First-principles data

Crystal  Symmetry  Theory  Excess enthalpy over a mechanical mixture of R3c GaAlO3 and R3c GaInO3 [meV atom⁻¹]
rhombohedral Ga2AlInO6  R3  PBEsol  20.25